Calculated properties

1. Ag8Al (space group I4/mmm): HSE near-Fermi-level density of states (DOS, window half-width ≈ 0.2 eV) 0.233 states/eV per atom
2. (11-20) PdNiIn3 surface (space group P-3m1), 6.7 Å thick film: DFT-LDA (remark: doubtful) near-Fermi-level density of states (DOS, window half-width ≈ 0.2 eV) 0.480 states/eV per atom